First-principles data

Formula & System & Method & Remark & ⁶⁹Ga A-tensor eigenvalue of least magnitude [MHz] & Gallium-69 hyperfine parameter along the principal axis of second-strongest coupling [MHz] & ⁶⁹Ga principal hyperfine coupling constant (largest in magnitude) [MHz] \\
\hline
GaN & Ca-Mg pair (Ca$_\text{Ga}$–Mg$_\text{Ga}$), charge -1, spin 1/2, about Cs symmetry, nucleus: Ga with 4 N at 1.90 to 1.97 Å, 3.43 Å from the atom with the most spin, mean of 2 alike & HSE06 & the isotropic part lacks core polarization & -2.22 & -3.30 & -3.75 \\